Calculated properties

crystal	symmetry	functional	remark	highest Γ-point phonon frequency [cm⁻¹]
CoFeSe3	Cmc21	SevenNet-l3i5 (machine-learned potential)	without LO-TO splitting	306
Mo3NbS4Se4	P-6m2	GFN1-xTB (tight binding)	doubtful: it relaxed to a cell whose proportions differ from the given one's by over 8%; without LO-TO splitting	396
GeMgMn2O6	R3	MACE-MPA-0 (machine-learned potential)	not the ground state; without LO-TO splitting	583
Co3IrY2	R-3m	DFT-PBEsol	doubtful: it relaxed to a cell whose proportions differ from the given one's by over 8%; without LO-TO splitting	254
MnFeSn	Pnma	DFT-PBEsol	without LO-TO splitting	259
CsRbAgSb	P21/m	MACE-MPA-0 (machine-learned potential)	without LO-TO splitting	191
Ca2CdO3	Immm	MACE-MPA-0 (machine-learned potential)	without LO-TO splitting	394
Pd8Ru	I4/mmm	PET-OMat-S (machine-learned potential)	without LO-TO splitting	191
GeMnRhRu	F-43m	DFT-PBEsol	without LO-TO splitting	251
MnRh	Pm-3m	DFT-PBEsol	without LO-TO splitting	233
MoNi2TaTi2	P4mm	HSE12s	without LO-TO splitting	267
AgF2LiPb2Te2	P-4m2	DFT-PBEsol	without LO-TO splitting	313
NbO7Pb2Ta	Amm2	SevenNet-l3i5 (machine-learned potential)	without LO-TO splitting	797
AuBa2In4Li	Amm2	PET-OMat-S (machine-learned potential)	without LO-TO splitting	342
Cu3Pt4	R3	MEAM (force field)	without LO-TO splitting	186
NiTa5	Cmmm	PET-OMat-S (machine-learned potential)	without LO-TO splitting	183
Au5Ga3	P4/mmm	MACE-MPA-0 (machine-learned potential)	without LO-TO splitting	144
AsGa2In2Sb3	P3m1	PET-OMat-S (machine-learned potential)	without LO-TO splitting	202
Al6Ir2Nb	Fmmm	MACE-MPA-0 (machine-learned potential)	without LO-TO splitting	380
AlAu2BSe4	I-4	DFT-PBEsol	without LO-TO splitting	530
Ag4BaSe3	Cmcm	MACE-MPA-0 (machine-learned potential)	without LO-TO splitting	172
AlNi2Ti	P4/mmm	PET-OMat-S (machine-learned potential)	without LO-TO splitting	339
AlPdSn	R3m	PET-OMat-S (machine-learned potential)	without LO-TO splitting	277
Br2H2Hf2SeTe	Pm	SevenNet-l3i5+D3(BJ) (machine-learned potential)	without LO-TO splitting	1540